Task: estimate the HSE06 result for ordered SnAs0.8P0.2 (I4/mmm) (remark: doubtful: it includes the strain energy of another functional's geometry).
Answer: formation energy 0.00 eV/atom

Q: What does r²SCAN give for the (11-20) facet of SrNiAl2 (R-3m) (12.5 Å slab)?
A: The density of states within about 0.2 eV of the Fermi level is 0.656 states/eV per atom.

Q: What does r2SCAN+SOC give for the (100) surface of ZrNb2N (P4/nmm) (4.9 Å film)?
A: The surface energy is 2.38 J/m2.

Task: estimate the r²SCAN result for the (001) facet of EuVO4 (I41/a) (11.3 Å slab).
Answer: net magnetic moment 1.00 μB/atom

Q: What does TM give for the (11-20) surface of Zn2WMoN4 (P-6m2) (5.8 Å film)?
A: The calculated band gap is 0.00 eV.

Q: What does WC give for YScNb2Ge2 (P4mm)?
A: The density of states within about 0.4 eV of the Fermi level is 0.811 states/eV per atom.

Task: estimate the GGA-PBEsol result for the (010) facet of BaSr2RhO5 (Immm) (5.9 Å slab).
Answer: work function 3.55 eV

Q: What does optPBE-vdW give for FeRhCoGa (F-43m)?
A: The net magnetic moment is 1.20 μB/atom.

Task: estimate the N12 result for Pd2CuAl3 (P-3m1).
Answer: density of states within about 0.4 eV of the Fermi level 0.232 states/eV per atom

Task: estimate the HSE06 result for the (11-20) facet of Mg4RhPd2Au (R-3m) (11.1 Å slab).
Answer: calculated band gap 0.00 eV

Q: What does optB88-vdW give for Li at the Nb position in 1T-NbS2 (substituted fraction x = 1/9)?
A: The density of states within about 0.4 eV of the Fermi level is 0.407 states/eV per atom.

Task: estimate the HSE06 result for the neutral Ru vacancy in RuIr3 (C2/m) (supercell size: 32 atoms).
Answer: density of states within about 0.4 eV of the Fermi level 0.706 states/eV per atom

Task: estimate the r²SCAN result for the (0001) surface of Sc3Rh2 (P-3m1) (16.6 Å film).
Answer: surface energy 1.03 J/m2

Task: estimate the r²SCAN result for the (110) facet of Ta3Mo2 (I4/mmm) (9.1 Å slab).
Answer: surface energy 2.75 J/m2

Task: estimate the HSE06+D3(BJ) result for BiSeCl (P21/m).
Answer: volume 28.5 Å³/atom

Task: estimate the r2SCAN+rVV10 result for the (100) facet of LaFeSi3 (I4mm) (4.1 Å slab).
Answer: density of states within about 0.2 eV of the Fermi level 0.383 states/eV per atom, spin polarisation near the Fermi level -38.07 % and largest spin moment on one atom 2.693 μB